DFT-r2SCAN run on barium cadmium lanthanum oxide BaCdLa2O5 (Immm, #71), fixed BaMgLa2O5 cell (remark: without LO-TO splitting) finished: highest phonon wavenumber at q = 0 (without LO–TO splitting) = 943 cm⁻¹
DFT (LDA) run on GaB2As3 (I-4m2, #119) finished: mean atomic volume = 15.9 Å3/atom